{"compound": "WO3 adsorbed on W(110)", "method": "RPBE//rev-vdW-DF2", "remark": "the same calculation in rev-vdW-DF2 missed its lab check on binding energies", "harmonic ΔG_ads at 200 °C, 10 Pa [eV]": -3.49, "harmonic ΔG_ads at 300 °C, 10 Pa [eV]": -3.22, "harmonic ΔG_ads at 400 °C, 10 Pa [eV]": -2.95}
{"compound": "bimolecular gas-phase exchange WF6 + TiCl4 → WClF5 + TiCl3F", "method": "PW6B95-D3(BJ)//ωB97X-D3(BJ)", "remark": "not checked against measurements", "enthalpy of the singlet transition state for step 2 of 2 relative to the separated reactants at 298 K [kJ mol⁻¹]": 51.3}
{"compound": "Ge wet-etch step modeled by Ge-Ge cleavage of the Ge(GeH3)2(OH)-GeH3 cluster with HF in water", "system": "3 extra explicit H2O, [etchant] = 1 M, direct route, no adduct", "method": "LC-ωPBE-D3(BJ)/SMD//B3LYP-D4", "remark": "this method missed its lab check; the change with temperature is unreliable; ωB97M-V's barriers for Ge and SiGe are far above those from measured etch rates", "decadic logarithm of the Eyring–Polanyi rate per bond in s⁻¹ at 80 °C with etchant at 1 mol dm⁻³": -11.5}
{"compound": "amorphous SiO2 with 4.1 OH per nm²", "system": "band of the Mo-Cl stretch of Cl bonded to Mo (mixed with the skeletal bend at Si bonded to four O; skeletal bend at Mo bonded to four Cl and two O; 2 modes per cell) at the reacting site before the step O-H* + O-MoCl4* → (O)2MoCl3* + HCl (earlier: MoCl5 binds at O-H and loses Cl as HCl), 1.5 nm² cell", "method": "PBEsol", "remark": "not checked against measurements; one small patch, and a learned potential made the glass; less sure, as it couples to atoms that were held", "integrated IR absorption intensity per cell, polarised along the surface normal [km/mol]": 50}
{"compound": "bare bixbyite Y2O3(111)", "system": "C atom (in C2H3O2; bonded to 2 O and C) of reacted acetic acid (split into C2H3O2 (on Y) and H (on O)), coverage 0.52 per nm²", "method": "r²SCAN on r²SCAN+rVV10 geometries", "remark": "other products may be lower; less sure, as electrons probably drifted into a level that the hole pulls down", "q_Bader(C) with the core hole (hole charge included) [e]": 0.45, "screening electrons gained by the adsorbate with the core hole (Bader count, which overstates charge transfer)": 0.36}
{"compound": "amorphous indium gallium zinc oxide with an atomic ratio of In:Ga:Zn = 1:3:6", "system": "O atom (neighbours Ga at 1.87 Å (which has 4 O), Zn at 1.90 Å (4 O), Zn at 1.95 Å (4 O), Zn at 2.21 Å (4 O)), defect-free, melt-quenched sample 3, broadened by 1 eV, energy scale aligned to the experimental peak of ZnO", "method": "r²SCAN with half a core hole", "remark": "not checked against measurements; a learned potential made the glass", "O K-edge XAS peak cross-section (1st of 2 peaks) [Mb]": 1.04, "O K-edge absorption cross section at the 2nd of 2 peaks [Mb]": 1.44}
{"compound": "gas-phase reaction Sc(tBu)Cl2 → ScCl2 + tBu", "method": "a collision-limit estimate on ωB97M-V//PBE0-D3(BJ)", "remark": "not checked against measurements", "log10 of the upper-bound first-order rate constant (s⁻¹) in the high-pressure limit at 200 °C": -7.9, "log10 of the upper-bound first-order rate constant (s⁻¹) in the high-pressure limit at 300 °C": -3.1, "log10 of the upper-bound first-order rate constant (s⁻¹) in the high-pressure limit at 400 °C": 0.2}
{"compound": "vacancy-compensated Nd-doped HfO2 (monoclinic, P21/c) with 6.25% Nd on cation sites and 1.56% vacancies on O sites", "system": "σ = 0, single SQS configuration, Hf30Nd2O63", "method": "r²SCAN+rVV10", "average clamped static dielectric constant": 17.7, "lowest principal static dielectric constant at constant strain": 14.8, "intermediate principal low-frequency dielectric constant at constant strain, ionic plus electronic": 18.5, "largest principal static dielectric constant at fixed strain": 19.9}
{"compound": "one Zr atom on free-standing graphene with a divacancy whose 4 rim atoms each carry one H", "method": "rev-vdW-DF2 on r²SCAN+rVV10 geometries", "remark": "the same calculation in r2SCAN+rVV10 missed its lab check; a lower state that displaces an atom of the sheet isn't counted", "Eb at the lowest-energy site, relative to the free atom (positive = bound) [eV]": 3.91, "energy at the most stable site relative to an adatom on the pristine sheet [eV]": -1.76}
{"compound": "the reaction Ir(EtCp)(cod)* + O* → Ir(cyclo[CCH2CH2CHCHCH2CH2CH])(EtCp)* + OH* on Ir(111)", "system": "cod: 1,5-cyclooctadiene", "method": "harmonic transition-state theory on RPBE//rev-vdW-DF2", "remark": "a lower path, on which other bonds change too, may exist", "log10 k_fwd (s⁻¹ per site, unit coverages) at 200 °C": -1.7, "log10 k_fwd (s⁻¹ per site, unit coverages) at 300 °C": 0.9, "log10 k_fwd (s⁻¹ per site, unit coverages) at 400 °C": 2.7, "log10(k_rev/s⁻¹) at 300 °C, per site at unit coverages": -4.2}
{"compound": "anatase polymorph of TiO2 doped substitutionally with 1 Ca (for Ti) and interstitially with 2 H per 8 formula units", "system": "minimum-energy configuration among those examined, symmetry P1, at zero applied stress", "method": "r²SCAN+rVV10", "remark": "not checked against measurements", "mean bond distance around Ti [Å]": 1.931, "shortest Ti–ligand distance [Å]": 1.796, "effective CN of Ti atoms": 5.5, "maximum displacement d_max of Ti from its ideal site [Å]": 0.22, "mean bond distance around Ca [Å]": 2.307, "shortest Ca–ligand distance [Å]": 2.233}
{"compound": "fluorinated α-Al2O3(0001), with 15.3 bridging F per nm²", "system": "etch step *AlF3 + HF(g) → *AlF3-F + H (on 1 O) (HF splitting its H-F bond), periodic slab with a lateral area of 1.37 nm²", "method": "rev-vdW-DF2//r²SCAN+rVV10", "remark": "not checked against measurements; a lower path may exist; a surface atom is also pulled from its site; the reacting atom has left the lattice", "reverse barrier [eV]": 3.49}
{"compound": "polar orthorhombic (Pca21) HfO2 with Ce on 6.25% of the cation sites", "system": "stress-free, one quasi-random Hf30Ce2O64 cell, lowest unconstrained path found for polarization reversal in 32 formula units", "method": "r²SCAN+rVV10", "transition-state volume per cation [Å^3]": 33.34, "theoretical energy band gap (at the transition state) [eV]": 2.32}
{"compound": "Hf0.5Zr0.5O2:Ca (Pca2₁, 6.25% cation-site substitution, 3.12% of O sites vacant for charge balance)", "system": "coherently strained (001) film, +2% biaxial, disorder represented by one Hf15Zr15Ca2O62 quasirandom cell, single ferroelectric domain, 1-axis long, 3-axis parallel to the fluorite-referenced polarization", "method": "r²SCAN+rVV10", "remark": "not checked against measurements", "piezoelectric constant e33 [C/m2]": -1.75, "piezoelectric constant e31 [C/m2]": -2.24, "piezoelectric constant e32 [C/m2]": -1.82, "piezoelectric constant e15 [C/m2]": -0.45, "piezoelectric constant e24 [C/m2]": 0.42}
{"compound": "amorphous indium gallium zinc oxide with an atomic ratio of In:Ga:Zn = 2:1:3", "system": "Zn atom (neighbours O at 1.92, 2.01 and 2.13 Å; H at 1.59 Å; nearest metal Zn at 2.86 Å; 1.59 Å from the defect) at interstitial H (charge -1; as H on metal; nearest metals Zn at 1.6 Å, Zn at 1.7 Å, In at 2.9 Å, In at 3.1 Å and Zn at 3.3 Å)", "method": "HSE06 on r²SCAN geometries", "remark": "such values missed their lab check; a learned potential made the glass; usually not the lowest form at this charge", "zinc-67 quadrupolar coupling C_Q [MHz]": 26.2, "asymmetry parameter η of the electric field gradient tensor": 0.80}
{"compound": "monoclinic (P21/c) Hf0.5Zr0.5O2 with Al on 12.5% of the cation sites, Ce on 6.25% of the cation sites and compensating vacancies on 3.12% of the O sites", "system": "stress-free, one quasi-random Hf13Zr13Al4Ce2O62 cell", "method": "PBEsol", "remark": "not checked against measurements", "energy difference from the polar Pca2_1 phase, E − E(Pca2_1) [meV per formula unit]": -48.9}
{"compound": "zircon-type HfSiO4", "system": "B_Si–H_i pair, ground-state configuration in each charge state", "method": "DD-r²SCAN", "remark": "the supercell may bias an open shell's anisotropy; not checked against measurements", "∂E^f/∂ε_biax, (001) plane, tensile ε > 0, q = +1, EF = VBM [meV/%]": 6, "strain sensitivity of the defect formation energy under [100] uniaxial tensile stress, signed minimum over orientations (q = +1, Fermi level at VBM) [meV/%]": -68, "formation energy change per unit tensile strain under [100] uniaxial stress, highest value over orientations, q = +1, EF at the valence band maximum [meV/%]": 74}
{"compound": "Si-terminated tetragonal WSi2(112) with N substituted for one first-layer Si atom", "system": "N displaced from the lattice site after relaxation", "method": "rev-vdW-DF2", "perpendicular height of nitrogen measured from the outermost atoms of the clean surface [Å]": -0.13, "N displacement from the ideal lattice site [Å]": 2.14, "minimum N–Si interatomic distance [Å]": 1.85, "minimum N–W interatomic distance [Å]": 1.96, "atoms-in-molecules (AIM) charge of nitrogen [e]": -1.75, "largest shift in a host atom's position [Å]": 0.48}
{"compound": "amorphous Si44N62H26 (a model of SiN:H at 20 at.% H concentration)", "system": "reaction Si-H + HF → Si-F + H2 of one molecule with one Si-H bond, at one 1.47 Å bond picked as typical, with the attacked Si bonded to H at 1.47, N at 1.74, N at 1.75 and N at 1.77 Å, and the leaving H to 1 Si, at the transition state", "method": "r²SCAN+rVV10", "remark": "the glass is a bond-switching model", "attacked-Si Bader charge [e]": 3.05, "Bader charge of the leaving hydrogen [e]": -0.34, "partial charge (Bader) on the molecule's F [e]": -0.79, "partial charge (Bader) on the transferred H [e]": 0.28}
{"compound": "TiCpCl adsorbed on Si-terminated C54-TiSi2(111)", "method": "optB88-vdW//rev-vdW-DF2", "remark": "the same calculation in rev-vdW-DF2 missed its lab check", "ΔE_form (ref. Ti(s), CH4(g), HCl(g), H2(g)) [eV]": 2.14}
{"compound": "CH3CH(CH3)OH on N/Ti-terminated TiN(100)", "method": "rev-vdW-DF2", "shortest adsorbate-to-substrate O–Ti bond distance [Å]": 2.29, "C–C bond distance in the adsorbate [Å]": 1.52, "intra-adsorbate C–O bond length [Å]": 1.46}
{"compound": "reduced-density amorphous InGaZnO4 (ρ = 5.53 g cm⁻³)", "system": "O atom (bonded to 1 In and 2 Ga; 3.32 Å from the defect) at interstitial H (charge +1; as a hydroxyl; nearest metals Zn at 2.4 Å, In at 2.6 Å, In at 2.7 Å, Ga at 2.9 Å and In at 3.4 Å)", "method": "r2SCAN", "remark": "not checked against measurements; a learned potential made the glass; includes a lasting rearrangement of the glass; without the cell's charged background, about 0.2 eV higher per unit of positive charge; with the core hole its sign may differ", "O 1s BE shift (initial state only) vs. mean O BE of the defect-free film [eV]": 0.81, "initial-state O 1s core-level binding energy shift relative to the same atom in the defect-free structure [eV]": 0.06}
{"compound": "4H-SiC", "system": "O_C–P_C pair, 4H polytype, charge +1, on the C site with 4 Si at 1.89 Å, atom: P with 4 Si at 2.16 to 2.24 Å, part of the defect", "method": "PBEsol ΔSCF on r²SCAN geometries", "remark": "such values missed their lab check, which had only other elements", "P 2p XPS chemical shift vs. P on the Si site (q = +1) [eV]": -2.82}
{"compound": "monoclinic (P21/c) ZrO2 with Y on 6.25% of the cation sites and Nb on 6.25% of the cation sites", "system": "stress-free, one quasi-random Zr28Y2Nb2O64 cell", "method": "r²SCAN+rVV10", "average clamped static dielectric constant": 20.7, "lowest principal static dielectric constant at constant strain": 16.5, "intermediate principal low-frequency dielectric constant at constant strain, ionic plus electronic": 21.9, "largest principal static dielectric constant at fixed strain": 23.5}
{"compound": "Σ11 (113)[1-10] symmetric tilt grain boundary in rock-salt TiC", "method": "PBEsol + Landauer transport", "remark": "the same calculation in r2SCAN missed its lab check on pure metals' clean boundaries", "specific resistance (resistance × area) [fΩ m²]": 16.9, "average probability of electron reflection [%]": 84.4, "Landauer conductance per unit area [×10¹⁵ S/m²]": 0.04999}
{"compound": "gas-phase dissociative electron attachment e⁻ + RuMe2 → RuMe + CH3⁻", "method": "PBE0-D3(BJ)//ωB97X-D3(BJ)", "remark": "not checked against measurements", "thermodynamic threshold (T = 0 K) [eV]": 2.36}
{"compound": "CH3C(CH2)N(a) → CH3CN(a) + CH2(a), NiSi(111), Ni/Si termination", "method": "rev-vdW-DF2", "remark": "not checked against measurements", "ΔE_rxn (species adsorbed separately) [eV]": 0.09}
{"compound": "organosilicate glass (SiCOH) with 25% of its bridges as Si-CH2-Si (Si32C16O48H32 model)", "system": "reaction Si-C + HF → Si-F + H-C of one molecule with one Si-C bond, attack at the Si of one SiO2C2 unit, 1.86 Å bond taken as typical, leaving C attached to 2 H and 2 Si at 107°, 110° and 115° to this bond", "method": "PBE0-D3(BJ) on r²SCAN+rVV10 geometries", "remark": "the same calculation in r2SCAN+rVV10 missed its lab check on reaction energies; the glass is a bond-switching model", "energy of the product minus that of the free molecule plus the empty glass [eV]": -0.39}
{"compound": "amorphous indium gallium zinc oxide with an atomic ratio of In:Ga:Zn = 3:2:1", "system": "O atom (neighbours Zn at 2.03 Å (which has 4 O), In at 2.19 Å (4 O), In at 2.21 Å (5 O), In at 2.23 Å (5 O); 3.51 Å from the defect) at an O vacancy (charge +1; the missing O was bonded to 3 In; nearest metals In at 2.1 Å, In at 2.2 Å, In at 2.3 Å, Ga at 3.0 Å and Ga at 3.4 Å)", "method": "LAK on r²SCAN geometries", "remark": "a learned potential made the glass; it may ionize in a larger cell; this form is never the stable one in HSE06", "s-like net spin within the atom's PAW radius [electrons]": 0.006, "on-site p spin magnetisation within the PAW radius [electrons]": 0.039}
{"compound": "amorphous indium gallium zinc oxide with an atomic ratio of In:Ga:Zn = 3:1:2", "system": "O atom (bonded to 1 In, 1 Ga and 1 Zn; to 1 In, 1 Ga and 2 Zn without the defect; 3.10 Å from the defect) at interstitial H (charge +1; as a hydroxyl; nearest metals In at 2.5 Å, Zn at 2.5 Å, Zn at 2.5 Å, Ga at 2.7 Å and Ga at 3.0 Å)", "method": "r2SCAN", "remark": "such values missed their lab check; a learned potential made the glass", "¹⁷O quadrupolar coupling constant C_Q [MHz]": 3.84, "asymmetry parameter η of the electric field gradient tensor": 0.18}
{"compound": "rutile TiO2 supercell (16 formula units) containing 1 interstitial H plus 1 N substituting for O", "system": "space group Cm, lowest-energy configuration sampled, fully relaxed at zero pressure, a ≤ b in the parent rutile frame", "method": "LDA", "remark": "the same calculation in r2SCAN+rVV10 missed its lab check; the rutile cell can't hold a distortion that may lower it; undoped rutile TiO2 comes out much too soft", "ω_soft (E ∥ a) [cm⁻¹]": 137, "soft-mode frequency ωs in the b direction [cm⁻¹]": 125, "soft-mode frequency ωs in the c direction [cm⁻¹]": 128, "fractional soft-mode contribution to ε_ion along a": 0.20, "proportion of the ionic dielectric response along b arising from the soft phonon": 0.26, "proportion of the ionic dielectric response along c arising from the soft phonon": 0.35}
{"compound": "Ru(0001) clean surface", "system": "reaction O2 → O* + O* (dissociative adsorption), 1.01 nm² slab cell", "method": "r²SCAN+rVV10", "remark": "this method missed its lab check on barriers; no saddle was found", "activation barrier from the start of the path [eV]": 0.00}